Within r²SCAN, In2O3:Se (Ia-3, [Se] = 9.5×10²⁰ cm⁻³, 2.08% of O sites) (periodic array of neutral dopants, at the undoped r2SCAN lattice, site symmetry 1) (remark: not checked against measurements) is found to have a mean nearest-neighbor distance of Se of 2.492 Å, a shortest nearest-neighbor distance of Se of 2.412 Å, a longest nearest-neighbor distance of Se of 2.567 Å, a displacement of Se from the lattice site of 0.30 Å and a mean nearest-neighbor distance of the replaced atom in the undoped host of 2.188 Å.